Calculated properties

Q: What does PBEsol ΔSCF on r2SCAN+rVV10 geometries give for a C atom (bonded to 3 H and C) of intact adsorbed BuNH2 on bare Mo(110) slab (coverage 0.89 per nm²) (remark: its lab check passed, but had no case like this; the hole is probably overscreened in this small cell)?
A: The C 1s core-electron binding energy (CEBE) from E$_{F}$ on a scale anchored to one measured line is 284.85 eV.

Q: What does r2SCAN ΔSCF on r2SCAN+rVV10 geometries give for a C atom (in C4H12HfO4; bonded to 3 H and O; C-O 1.46 Å) of reacted Hf(OMe)4 (inserted into a surface Ge-Si bond) on Si0.5Ge0.5(100)-(2×1), with one H on each dimer atom (coverage 0.82 per nm²) (remark: its lab check passed, but had no case like this; one random arrangement of the alloy; other products may be lower; less sure, as electrons probably drifted into a level that the hole pulls down)?
A: The C 1s XPS peak position on a binding-energy scale zeroed at the adsorbate-free surface's vacuum level and calibrated with one measured line is 291.53 eV.

Q: What does r2SCAN ΔSCF on r2SCAN+rVV10 geometries give for a C atom (in C4H15HfN2O3Si; bonded to 3 H and N; C-N 1.45 Å) of the adsorbed product of the step Hf-O-H* + SiH(NMe2)3 → Hf-O-SiH(NMe2)2* + HNMe2 (earlier: HfCl4 binds at O-H and loses Cl as HCl, then H2O replaces the grafted group's Cl with OH, releasing HCl (three times)) on (101) surface of α-cristobalite SiO$_{2}$ with a single-silanol density of 4.9 nm⁻² (coverage 0.61 per nm²) (remark: its lab check passed, but had no case like this; the product may have lower forms)?
A: The C 1s XPS peak position on a binding-energy scale zeroed at the adsorbate-free surface's vacuum level and calibrated with one measured line is 291.01 eV.

Q: What does PBEsol ΔSCF on r2SCAN+rVV10 geometries give for a C atom (in CH3; bonded to 3 H, and to 3 W of the surface; one of 2 alike) of reacted HfCp2Me2 (split into C10H10Hf (on W) and 2 × CH3 (on W)) on bare W(110) slab (coverage 0.88 per nm²) (remark: its lab check passed, but had no case like this; other products may be lower)?
A: The C 1s core-electron binding energy (CEBE) from E$_{F}$ on a scale anchored to one measured line is 284.46 eV.

Task: estimate the r2SCAN ΔSCF on r2SCAN+rVV10 geometries result for a C atom (in C7H11HfN; bonded to 3 H and N; one of 2 alike) of the adsorbed product of the step O-H* + O-Hf(C5H5)(NMe2)2* → (O)2Hf(C5H5)(NMe2)* + HNMe2 (earlier: HfCp(NMe2)3 binds at O-H and loses NMe2 as HNMe2) on hydroxylated (-111) face of monoclinic-phase ZrO$_{2}$ bearing 4.5 bridging OH groups per square nanometer (coverage 0.75 per nm²) (remark: its lab check passed, but had no case like this; the product may have lower forms).
Answer: C 1s XPS peak position on a binding-energy scale zeroed at the adsorbate-free surface's vacuum level and calibrated with one measured line 290.21 eV

Task: estimate the r2SCAN ΔSCF on r2SCAN+rVV10 geometries result for a C atom (bonded to 3 H and C; one of 5 alike) of gaseous pentaethoxotantalum (Ta(OEt)5) (isolated molecule) (remark: its lab check passed, but lacked some of these elements).
Answer: C 1s XPS binding energy on the vacuum scale with single-line experimental calibration 290.34 eV, C 1s BE shift from C with 4 bonded H neighbors in CH$_{4}$ vapor -0.50 eV, initial-state contribution to the C 1s core-level shift relative to C bonded to 4 H in gas-phase CH$_{4}$ 0.22 eV and C 1s BE shift due to final-state effects, referenced to C with 4 bonded H neighbors in CH$_{4}$ vapor -0.72 eV

Task: estimate the r2SCAN ΔSCF on r2SCAN+rVV10 geometries result for a C atom (bonded to F, and to 3 Rh of the surface) of intact adsorbed CF on bare Rh(111) slab (coverage 1.01 per nm²) (remark: its lab check passed, but had no case like this).
Answer: C 1s core-electron binding energy (CEBE) from E$_{F}$ on a scale anchored to one measured line 285.40 eV

Task: estimate the PBEsol ΔSCF on r2SCAN+rVV10 geometries result for a C atom (bonded to H, 2 C and Ru; C-C 1.42 to 1.51 Å, C-Ru 2.21 Å; one of 3 alike) of intact adsorbed (benzene)(1,3-cyclohexadiene)ruthenium on Ru(0001), with a quarter layer of O in hcp hollows (2×2) (coverage 0.99 per nm²) (remark: its lab check passed, but had no case like this; the hole is probably overscreened in this small cell).
Answer: C 1s core-electron binding energy (CEBE) from E$_{F}$ on a scale anchored to one measured line 284.07 eV

Q: What does HSE06 ΔSCF on r2SCAN+rVV10 geometries give for a C atom (bonded to 2 H, C and Si) of gaseous trimethoxy(propyl)silane (Si(nPr)(OMe)3) (isolated molecule)?
A: The C 1s XPS binding energy on the vacuum scale with single-line experimental calibration is 289.83 eV and the C 1s BE shift from C with 4 bonded H neighbors in CH$_{4}$ vapor is -1.01 eV.

Task: estimate the r2SCAN ΔSCF on r2SCAN+rVV10 geometries result for a C atom (bonded to 2 C and N) of intact adsorbed aniline on a-InGaZnO$_{4}$ with OH coverage of 6.9 nm⁻² (coverage 0.86 per nm²) (remark: its lab check passed, but had no case like this; one small patch, and a learned potential made the glass; the surface is metastable, as it has a lower form).
Answer: C 1s XPS peak position on a binding-energy scale zeroed at the adsorbate-free surface's vacuum level and calibrated with one measured line 291.06 eV

Q: What does r2SCAN ΔSCF on r2SCAN+rVV10 geometries give for a C atom (bonded to 3 H and C; one of 8 alike) of gaseous tetrakis(diethylamido)titanium (Ti(NEt2)4) (isolated molecule)?
A: The C 1s XPS binding energy on the vacuum scale with single-line experimental calibration is 289.94 eV, the C 1s BE shift from C with 4 bonded H neighbors in CH$_{4}$ vapor is -0.90 eV, the initial-state contribution to the C 1s core-level shift relative to C bonded to 4 H in gas-phase CH$_{4}$ is 0.10 eV and the C 1s BE shift due to final-state effects, referenced to C with 4 bonded H neighbors in CH$_{4}$ vapor is -1.00 eV.

Q: What does r2SCAN ΔSCF on r2SCAN+rVV10 geometries give for a C atom (in C3H8N; bonded to 2 H, N and C) of the adsorbed product of the step Hf(NEtMe)4 → Hf(NEtMe)3* + NEtMe* on bare wurtzite ZnO(10-10) (coverage 0.75 per nm²) (remark: its lab check passed, but had no case like this; the product may have lower forms)?
A: The C 1s XPS peak position on a binding-energy scale zeroed at the adsorbate-free surface's vacuum level and calibrated with one measured line is 290.15 eV.

Q: What does RPBE ΔSCF on r2SCAN+rVV10 geometries give for a C atom (in C6H18HfN3; bonded to 3 H and N; C-N 1.45 Å) of the adsorbed product of the step Hf(NMe2)4 → Hf(NMe2)3* + NMe2* on bare Ir(111) slab (coverage 0.98 per nm²) (remark: its lab check passed, but had no case like this; the product may have lower forms; the hole is probably overscreened in this small cell)?
A: The C 1s core-electron binding energy (CEBE) from E$_{F}$ on a scale anchored to one measured line is 285.64 eV.

Q: What does RPBE ΔSCF on r2SCAN+rVV10 geometries give for a C atom (bonded to H and 2 C) of intact adsorbed aniline on bare RuAl(110) (coverage 1.00 per nm²) (remark: its lab check passed, but had no case like this)?
A: The C 1s core-electron binding energy (CEBE) from E$_{F}$ on a scale anchored to one measured line is 284.31 eV.

Q: What does HSE06 ΔSCF on r2SCAN+rVV10 geometries give for a C atom (in C11H24N3Zr; bonded to H, 2 C and Zr; one of 5 alike) of reacted ZrCp(NMe2)3 (turned into C11H24N3Zr (with H from the slab, on O)) on OH- and H-passivated Si(100)-2×1 (one of each per dimer, OH lining one side of the row and H the other) (coverage 0.85 per nm²) (remark: its lab check passed, but had no case like this; other products may be lower)?
A: The C 1s XPS peak position on a binding-energy scale zeroed at the adsorbate-free surface's vacuum level and calibrated with one measured line is 289.60 eV.

Q: What does HSE06 ΔSCF on r2SCAN+rVV10 geometries give for a C atom (bonded to H, O and 2 C) of intact adsorbed AlMe2(OiPr) on a-HfO$_{2}$ with OH coverage of 6.7 nm⁻² (coverage 0.84 per nm²) (remark: its lab check passed, but had no case like this; one small patch, and a learned potential made the glass)?
A: The C 1s XPS peak position on a binding-energy scale zeroed at the adsorbate-free surface's vacuum level and calibrated with one measured line is 290.86 eV.